When trigonal SnGeSSe3 (P3m1) is calculated with r2SCAN+D3(BJ), the hole effective mass mh* harmonically averaged over directions is 0.436 mₑ. When tetragonal CdCu3S4 (P4mm) is calculated with rev-vdW-DF2, the lattice parameter a is 6.406 Å, the length of lattice vector c is 3.725 Å, the density ρ is 4.685 g/cm3 and the mean nearest-neighbour distance is 2.352 Å. When tetragonal SiWO5 (I4mm) (under 3 GPa pressure) is calculated with PBE, the atomic volume is 15 A^3/atom. We ran PBEsol on monoclinic Fe2GaSb (P21) and found that its N(E) within ~0.2 eV of EF is 0.949 states/eV per atom, its electron spin polarization in an energy window around EF is -55.12 % and its largest atomic spin magnetic moment is 1.731 μB.